Q: What does DFT-HSE06 give for Si on C's site near the interface of Al2O3 on 4H-SiC(0001) (0.5 Å into the 4H-SiC from interface 2, the C face, (000-1), of 4H-SiC against Al2O3, at a site bonded to 1 O + 3 Si) (remark: one site in one model; not converged with the cell's size; this method missed its lab check)?
A: The fixed-geometry +1 → 0 level above the valence-band edge of 4H-SiC is 1.04 eV, the E$_{rel}$ (q: +1 → 0, after the vertical transition) is 0.50 eV, the fixed-geometry 0 → +1 level above the valence-band edge of 4H-SiC is 0.14 eV, the E$_{rel}$ (q: 0 → +1, after the vertical transition) is 0.39 eV and the ΔQ between the relaxed geometries of charge states +1 and 0 is 1.2 amu^½ Å.

Q: What does LAK on r2SCAN geometries give for a Ga atom (bonded to 4 O and 1 H; to 5 O without the defect; 1.76 Å from the defect) at an O vacancy holding two H (charge +2; as one H on metal and a hydroxyl; the missing O was bonded to 2 Ga and 2 Zn; nearest metals Ga at 1.9 Å, Zn at 1.9 Å, Ga at 2.4 Å, Zn at 2.5 Å and Zn at 3.3 Å) in a-GaZnO (Ga:Zn = 2:1) (remark: such values missed their lab check; a learned potential made the glass; the sign means little, as η is near 1)?
A: The ⁷¹Ga QCC (C_Q) is -17.4 MHz.

Task: estimate the LAK on r2SCAN geometries result for an In atom (bonded to 6 O; 3.61 Å from the defect) at an O vacancy holding two H (charge +2; as one H on metal and a hydroxyl; the missing O was bonded to 2 In and 1 Zn; nearest metals Zn at 1.9 Å, In at 2.3 Å, In at 2.5 Å, Zn at 2.7 Å and In at 3.4 Å) in amorphous In-Zn oxide (In:Zn = 5:1) (remark: such values missed their lab check, which had only other elements; a learned potential made the glass).
Answer: ¹¹⁵In quadrupolar coupling constant C_Q -187 MHz

Task: estimate the DD-PBE0 on HSE06 geometries result for the Al$_{Si}$–P$_{Si}$ center in ZrSiO$_{4}$ in I4$_{1}$/amd (charge +1, spin 1/2, about Cs symmetry, nucleus: Si with 4 O at 1.62 to 1.63 Å, 3.54 Å from the atom with the most spin, mean of 2 alike).
Answer: site spin magnetisation (Voronoi-cell integration) 0.000 electrons